the reaction Ir(CH2CHCH2)(CO)3* → Ir(CH2CHCH2)(CO)2* + CO* on Ir(211) precovered with 2.2 CH2CHCH2 per nm², 1.82 nm² cell / RPBE//rev-vdW-DF2 (remark: it may split as it lands) / Ea from the adsorbed reactant: 0.73 eV
surface step Al(CH3)Cl(ads) → AlCl(ads) + CH3(ads) on Al/Rh-terminated RhAl(110) with a preadsorbed Al(CH3) coverage of 5.9 nm⁻², 1.01 nm² cell / RPBE//rev-vdW-DF2 (remark: the layer rearranges into a higher form than its reference, and a lower one may exist; a lower path, on which other bonds change too, may exist; only an estimate, as no saddle converged) / Ea from the adsorbed reactant: 3.50 eV / activation barrier for the back reaction starting from separately adsorbed products: 2.18 eV / coverage-induced shift of the transition-state energy from its clean-surface value, both relative to the gas phase: 4.07 eV
reaction IrCl(CO)3* → Ir(CO)3* + Cl* on Si-terminated IrSi(011) (axes b < a < c) precovered with 10.2 H per nm², 1.57 nm² cell / optB88-vdW//rev-vdW-DF2 (remark: the same calculation in rev-vdW-DF2 missed its lab check on clean surfaces' barriers; the layer rearranges into a higher form than its reference, and a lower one may exist) / Ea from the adsorbed reactant: 0.60 eV / coverage-induced shift of the transition-state energy from its clean-surface value, both relative to the gas phase: 1.14 eV
(CH3)3CN-elimination step of adsorbed Mo((CH3)3CN)2(N(CH3)2)2 on Mo(321) at an Al areal density of 5.4 nm⁻², yielding Mo((CH3)3CN)(N(CH3)2)2* and (CH3)3CN*, 1.67 nm² cell / rev-vdW-DF2 (remark: this method missed its lab check on clean surfaces' barriers) / Ea from the adsorbed reactant: 0.20 eV / Ea,app (from the gas-phase reactant): -2.77 eV
elementary step AlH3F* → AlH3* + F* at the Al/Ru-terminated (110) surface of RuAl / RPBE//rev-vdW-DF2 (remark: the top lies below the separated reactants or products) / Ea from the adsorbed reactant: 0.47 eV
CO* elimination from Rh(acac)(CO)2* to Rh(acac)(CO)* on Rh(211) precovered by 4.5 Si per nm², 1.78 nm² cell, acac: acetylacetonate / RPBE//rev-vdW-DF2 / Ea from the adsorbed reactant: 0.83 eV / Ea,app (from the gas-phase reactant): 0.11 eV
*CH3NH → *CH2NH + *H on Ni2Al3(10-11) (Al-terminated) / optB88-vdW//rev-vdW-DF2 (remark: the same calculation in rev-vdW-DF2 missed its lab check; the barrier may be too low, as DFT didn't follow the whole path) / Ea from the adsorbed reactant: 1.31 eV
reaction CH3Br* → CH3* + Br* on Si-terminated ZrSi2(021) (axes c < a < b) / r²SCAN+rVV10//rev-vdW-DF2 (remark: the same calculation in rev-vdW-DF2 missed its lab check) / Ea from the adsorbed reactant: 0.82 eV / Ea,app (from the gas-phase reactant): 0.23 eV
the reaction HCOOH* → HCO* + OH* on Ru(0001) precovered with 1.9 chd per nm², 1.59 nm² cell, chd: 1,3-cyclohexadiene / optB88-vdW//rev-vdW-DF2 (remark: the same calculation in rev-vdW-DF2 missed its lab check on clean surfaces' barriers) / Ea from the adsorbed reactant: 0.26 eV
CH3C(CH2)N* dissociation to CH3CN* and CH2* on Si-precovered, Si-terminated CoSi2(111) (16.1 added atoms/nm²), 1.12 nm² cell / rev-vdW-DF2 (remark: this method missed its lab check on clean surfaces' barriers) / Ea from the adsorbed reactant: 1.89 eV / activation barrier for the back reaction starting from separately adsorbed products: 0.54 eV / coverage-induced shift of the transition-state energy from its clean-surface value, both relative to the gas phase: 0.69 eV
elementary step SiH3Cl* → SiH3* + Cl* on the Si-terminated (111) surface of NiSi2 at a preadsorbed Si coverage of 15.6 nm⁻², 1.15 nm² cell / RPBE//rev-vdW-DF2 (remark: the reactant is unbound in this method, so this means little) / Ea from the adsorbed reactant: 0.94 eV
the reaction Cu(hfac)(cod)* → Cu(cyclo[CCH2CH2CHCHCH2CH2CH])(hfac)* + H* on Al-terminated θ-CuAl2(001) precovered with 1.6 CH3CH(CH2)CH3 per nm², 1.83 nm² cell, cod: 1,5-cyclooctadiene, hfac: hexafluoroacetylacetonate / rev-vdW-DF2 (remark: this method missed its lab check on clean surfaces' barriers; the surface itself rearranges; an adsorbed state may be short-lived; it may split as it lands; the layer has a lower arrangement that the search missed; the barrier may be too high, as the path starts above the reactants' lowest state; the barrier may be too low, as DFT didn't follow the whole path) / Ea from the adsorbed reactant: 1.05 eV
surface reaction Si3H8_ad → SiH3SiH2SiH2_ad + H_ad on Si-terminated MoSi2(112) (tetragonal phase) in the presence of 6.5 coadsorbed Br per nm², 1.24 nm² cell / optB88-vdW//rev-vdW-DF2 (remark: the same calculation in rev-vdW-DF2 missed its lab check on clean surfaces' barriers; the surface itself rearranges; the layer has a lower arrangement that the search missed; the layer rearranges into a higher form than its reference, and a lower one may exist) / Ea from the adsorbed reactant: 1.17 eV
reaction Ti(N(CH3)2)2Cl2* → Ti(CH3NCH2)(N(CH3)2)Cl2* + H* on Si/Ti-terminated C54-TiSi2(131) (axes a < b < c) / rev-vdW-DF2 (remark: this method missed its lab check; the barrier may be too low, as DFT didn't follow the whole path; it probably has a faster way to split) / Ea from the adsorbed reactant: 0.97 eV / Ea,app (from the gas-phase reactant): -2.33 eV
reaction Sc(Me-amd)Cp2* → Sc(cyclo[CCHCHCHCH])(Me-amd)(Cp)* + H* on Al/Sc-terminated Al3Sc(111) precovered with 2.0 Me-amd per nm², 2.03 nm² cell, Me-amd: N,N'-dimethylacetamidinate / optB88-vdW//rev-vdW-DF2 (remark: the same calculation in rev-vdW-DF2 missed its lab check on clean surfaces' barriers) / Ea from the adsorbed reactant: 1.24 eV
*MoN(PF3)2 → *MoN(PF3) + *PF3 on β-Mo2N(001) (Mo/N-terminated) / optB88-vdW//rev-vdW-DF2 (remark: the same calculation in rev-vdW-DF2 missed its lab check; the barrier may be too low, as DFT didn't follow the whole path; an earlier saddle may be higher) / Ea from the adsorbed reactant: 0.82 eV
reaction RuCl2(CO)3* → RuCl2(CO)2* + CO* on Ru/Si-terminated CsCl-type RuSi(110) precovered with 4.1 I per nm², 0.97 nm² cell / r²SCAN+rVV10//rev-vdW-DF2 (remark: the same calculation in rev-vdW-DF2 missed its lab check on clean surfaces' barriers) / Ea from the adsorbed reactant: 1.73 eV / Ea,app (from the gas-phase reactant): -0.23 eV
reaction Cu(CF2C(O)CHC(CF3)O)(cod)* → Cu(cod)* + CF2C(O)CHC(CF3)O* on Al/Cu-terminated η2-CuAl(001) (axes b < c < a), cod: 1,5-cyclooctadiene / rev-vdW-DF2 (remark: this method missed its lab check) / Ea from the adsorbed reactant: 0.33 eV
reaction Hf(CH3O)(MeCp)2(CH2)* → Hf(CH3O)(MeCp)2* + CH2* on Hf/N-terminated HfN(100) / r²SCAN+rVV10//rev-vdW-DF2 (remark: the same calculation in rev-vdW-DF2 missed its lab check; only an estimate, as no saddle converged) / Ea from the adsorbed reactant: 1.37 eV
reaction H2* → 2 H* on Al-terminated D023-ZrAl3(110) / rev-vdW-DF2 (remark: this method missed its lab check; DFT didn't follow the whole path) / Ea from the adsorbed reactant: 0.49 eV / Ea,app (from the gas-phase reactant): 0.44 eV
surface reaction Si3H8_ad → SiH3SiH2SiH2_ad + H_ad on Si-terminated WSi2(112) (tetragonal phase) in the presence of 8.0 coadsorbed Cl per nm², 1.24 nm² cell / optB88-vdW//rev-vdW-DF2 (remark: the same calculation in rev-vdW-DF2 missed its lab check on clean surfaces' barriers; the surface itself rearranges; the layer rearranges into a lower form than its reference; the layer has a lower arrangement that the search missed; counts from the reactant's rearranged layer; the top may be too high, as its layer is in a higher form than the reactant's; may include a further rebuilding of the surface) / Ea from the adsorbed reactant: 0.96 eV
reaction Ti(N(CH3)2)2Cl2* → Ti(CH3NCH2)(N(CH3)2)Cl2* + H* on Al-terminated γ-TiAl(110) precovered with 17.5 Al per nm², 1.37 nm² cell / r²SCAN+rVV10//rev-vdW-DF2 (remark: the same calculation in rev-vdW-DF2 missed its lab check on clean surfaces' barriers; the energy of spin polarization is rev-vdW-DF2's; the barrier may be too high, as the path starts above the reactants' lowest state; the barrier may be too low, as DFT didn't follow the whole path; the slab's lower magnetic state isn't used) / Ea from the adsorbed reactant: 0.86 eV
reaction SiH2Cl2* → SiH2Cl* + Cl* on Si-terminated Mo3Si(110) precovered with 3.7 PF3 per nm², 1.35 nm² cell / optB88-vdW//rev-vdW-DF2 (remark: the same calculation in rev-vdW-DF2 missed its lab check on clean surfaces' barriers; the layer rearranges into a higher form than its reference, and a lower one may exist; an adsorbed state may be short-lived) / Ea from the adsorbed reactant: 0.31 eV
the reaction cyclo[C(CH3)(SiCl2)CHCHCHCH]* → cyclo[C(CH3)(SiCl)CHCHCHCH]* + Cl* on Sc/Si-terminated ScSi(010) (axes c < a < b) / optB88-vdW//rev-vdW-DF2 (remark: the same calculation in rev-vdW-DF2 missed its lab check; the saddle is mainly another motion than the bond's breaking; further bonds break past the saddle; the top lies below the separated reactants or products) / Ea from the adsorbed reactant: 0.04 eV
conversion of the ring species cyclo[CH2CH2CH2CHCH]* to cyclo[CH2CH2CHCHCH]* with release of H* onto Pt(111) / optB88-vdW//rev-vdW-DF2 (remark: the same calculation in rev-vdW-DF2 missed its lab check) / Ea from the adsorbed reactant: 0.86 eV / Ea,app (from the gas-phase reactant): -0.83 eV
reaction AlH3(N(CH3)3)* → AlH2(N(CH3)3)* + H* on Al/Ni-terminated NiAl(110) precovered with 3.0 Me-amd per nm², 1.64 nm² cell, Me-amd: N,N'-dimethylacetamidinate / r²SCAN+rVV10//rev-vdW-DF2 (remark: the same calculation in rev-vdW-DF2 missed its lab check on clean surfaces' barriers; getting through the layer probably has a higher barrier; the top lies below the separated reactants or products) / Ea from the adsorbed reactant: -0.44 eV / Ea,app (from the gas-phase reactant): -0.87 eV
elementary step CH2CC* → CHCC* + H* at the Si/Ti-terminated (0001) surface of Ti5Si3 / RPBE//rev-vdW-DF2 (remark: the program warned about an electronic state) / Ea from the adsorbed reactant: 1.09 eV
the reaction AlH2(iPr-amd)* → AlH2* + iPr-amd* on Co(0001), iPr-amd: N,N'-diisopropylacetamidinate / rev-vdW-DF2 (remark: this method missed its lab check; only an estimate, as no saddle converged; a reactant or product has no intact minimum; further bonds break past the saddle) / Ea from the adsorbed reactant: 1.30 eV / Ea,app (from the gas-phase reactant): -0.84 eV
the reaction cyclo[C(CH3)(NCH3)N(CH3)Si]* → SiC(CH3)(NCH3)2* on Ni(111) / optB88-vdW//rev-vdW-DF2 (remark: the same calculation in rev-vdW-DF2 missed its lab check; a bond is so stretched that an adsorbate may be little more than its pieces; probably too high; only an estimate, as no saddle converged; further bonds break past the saddle) / Ea from the adsorbed reactant: 1.19 eV
the reaction SiI3* → SiI2* + I* on Si-terminated HfSi(210) (axes b < c < a) / rev-vdW-DF2 (remark: this method missed its lab check; an adsorbate has partly split; further bonds break past the saddle) / Ea from the adsorbed reactant: 0.02 eV
reaction SiH2Cl2* → SiH2Cl* + Cl* on Ni/Si-terminated NiSi(111) precovered with 1.9 (EtCp) per nm², 1.54 nm² cell / rev-vdW-DF2 (remark: this method missed its lab check on clean surfaces' barriers; an adsorbed state may be short-lived; only an estimate, as no saddle converged) / Ea from the adsorbed reactant: 0.02 eV
SiF3CH3* → CH3* + SiF3* on Si-terminated Mo5Si3(110) / r²SCAN+rVV10//rev-vdW-DF2 (remark: the same calculation in rev-vdW-DF2 missed its lab check) / Ea from the adsorbed reactant: 1.75 eV / Ea,app (from the gas-phase reactant): 1.40 eV